Q: What does PET-OMAD-S (machine-learned potential) give for Sn$_{3}$Ge$_{4}$C in P3m1 (uniaxial [0001] strain of +1%)?
A: The E$_{strain}$ is 0.891 meV atom⁻¹ and the uniaxial normal stress (compression negative) is 1.154 GPa.